First-principles data

the reaction Zn(C2H5)2* → Zn(C2H5)* + C2H5* on Rh(111) precovered with 6.0 Cl per nm², 1.01 nm² cell | harmonic transition-state theory on RPBE//rev-vdW-DF2 (remark: any barrier to entering the layer is left out; may be too fast, as any rise to the separated fragments isn't counted) | log10 of the reaction probability per collision from the gas (300 °C, if the layer doesn't block it): -10.2